First-principles data

[PBEsol] trigonal MgLaAg2Hg2 (space group P-3m1): elastic stiffness constant C33 = 77.44 GPa, elastic stiffness constant C44 = 3.42 GPa, Poisson's ratio ν_H in the Hill approximation = 0.443
[PBEsol] CuAg2Pd (space group I4/mmm): elastic stiffness constant C33 = 180.2 GPa, elastic stiffness constant C44 = 66.19 GPa, Poisson's ratio ν_H in the Hill approximation = 0.376, v_L (polycrystal) = 4.314 km/s, transverse sound velocity v_t of the polycrystalline aggregate = 1.922 km/s, Debye temperature from elastic constants = 262.8 K
[HSE12s] tetragonal Sn3CGe2 (space group I-4m2): elastic stiffness constant C33 = 119.4 GPa, elastic stiffness constant C44 = 54.85 GPa, Poisson's ratio ν_H in the Hill approximation = 0.248, Vickers hardness predicted by an empirical model = 6.735 GPa, v_L (polycrystal) = 4.724 km/s, transverse sound velocity v_t of the polycrystalline aggregate = 2.733 km/s
[PBEsol] hexagonal YC8 (space group P6/mmm): elastic stiffness constant C33 = 196.9 GPa, elastic stiffness constant C44 = 22.25 GPa, Poisson's ratio ν_H in the Hill approximation = 0.258
[PBEsol] hexagonal Na2AgAuTe2 (space group P-6m2): elastic stiffness constant C33 = 23.25 GPa, elastic stiffness constant C44 = 7.36 GPa, Poisson's ratio ν_H in the Hill approximation = 0.335, v_L (polycrystal) = 2.786 km/s, transverse sound velocity v_t of the polycrystalline aggregate = 1.389 km/s, Debye temperature from elastic constants = 156.9 K
[PBEsol] CuCd2InS4 (space group I-42m): elastic stiffness constant C33 = 87.58 GPa, elastic stiffness constant C44 = 31.26 GPa, Poisson's ratio ν_H in the Hill approximation = 0.356, v_L (polycrystal) = 4.462 km/s, transverse sound velocity v_t of the polycrystalline aggregate = 2.108 km/s, Debye temperature from elastic constants = 249.6 K
[r²SCAN] rhombohedral Zr2VRe (space group R-3m): elastic stiffness constant C33 = 239.5 GPa, elastic stiffness constant C44 = 74.50 GPa, highest zone-center phonon frequency of the computed cell = 223.7 cm⁻¹, largest on-site spin moment = 2.551 Bohr magnetons, Poisson's ratio ν_H in the Hill approximation = 0.307, v_L (polycrystal) = 5.106 km/s
[PBEsol] Rb2LiRhBr6 (space group P-3m1): elastic stiffness constant C33 = 22.80 GPa, elastic stiffness constant C44 = 1.62 GPa, Poisson's ratio ν_H in the Hill approximation = 0.318, v_L (polycrystal) = 2.060 km/s, transverse sound velocity v_t of the polycrystalline aggregate = 1.063 km/s, Debye temperature from elastic constants = 115.0 K
[HSE06] rhombohedral Ca2Pd3Au (space group R-3m): elastic stiffness constant C33 = 166.2 GPa, elastic stiffness constant C44 = 33.38 GPa, Poisson's ratio ν_H in the Hill approximation = 0.319, v_L (polycrystal) = 4.153 km/s, transverse sound velocity v_t of the polycrystalline aggregate = 2.139 km/s, Debye temperature from elastic constants = 264.2 K
[PBEsol] tetragonal SrCdWMoO8 (space group I-4): elastic stiffness constant C33 = 116.9 GPa, elastic stiffness constant C44 = 16.56 GPa, Poisson's ratio ν_H in the Hill approximation = 0.372, v_L (polycrystal) = 4.273 km/s, transverse sound velocity v_t of the polycrystalline aggregate = 1.928 km/s, Debye temperature from elastic constants = 273.3 K
[PBEsol] tetragonal RuPtNiAl3 (space group P4mm): elastic stiffness constant C33 = 352.3 GPa, elastic stiffness constant C44 = 106.3 GPa, directionally averaged bare plasma frequency = 5.220 eV, ab-plane unscreened plasma frequency = 5.896 eV, intraband plasma energy for polarisation parallel to the c axis = 3.495 eV, directionally averaged resistivity–mean free path product = 13.00 10⁻¹⁶ Ω m²
[PBEsol] Al6As5Sb (space group P-4m2): elastic stiffness constant C33 = 100.8 GPa, elastic stiffness constant C44 = 47.43 GPa, Poisson's ratio ν_H in the Hill approximation = 0.271, Vickers hardness predicted by an empirical model = 5.594 GPa, v_L (polycrystal) = 5.566 km/s, transverse sound velocity v_t of the polycrystalline aggregate = 3.119 km/s
[PBEsol] rhombohedral Nb2RuMo4 (space group R3m): elastic stiffness constant C33 = 378.0 GPa, elastic stiffness constant C44 = 121.0 GPa, Poisson's ratio ν_H in the Hill approximation = 0.316, v_L (polycrystal) = 6.279 km/s, transverse sound velocity v_t of the polycrystalline aggregate = 3.255 km/s, Debye temperature from elastic constants = 434.0 K
[PBEsol] hexagonal Sc3PdGa3Ge2 (space group P-62m): elastic stiffness constant C33 = 181.1 GPa, elastic stiffness constant C44 = 76.96 GPa, Poisson's ratio ν_H in the Hill approximation = 0.303, v_L (polycrystal) = 5.077 km/s, transverse sound velocity v_t of the polycrystalline aggregate = 2.699 km/s, Debye temperature from elastic constants = 348.9 K
[PBEsol] KLu2NbO6 (space group R3): elastic stiffness constant C33 = 174.1 GPa, elastic stiffness constant C44 = 48.40 GPa, Poisson's ratio ν_H in the Hill approximation = 0.311, v_L (polycrystal) = 5.310 km/s, transverse sound velocity v_t of the polycrystalline aggregate = 2.782 km/s, Debye temperature from elastic constants = 385.5 K
[LDA] Rb2ZnGeTe4 (space group I-42m): elastic stiffness constant C33 = 59.39 GPa, elastic stiffness constant C44 = 10.03 GPa, Poisson's ratio ν_H in the Hill approximation = 0.276, v_L (polycrystal) = 2.736 km/s, transverse sound velocity v_t of the polycrystalline aggregate = 1.521 km/s, Debye temperature from elastic constants = 159.6 K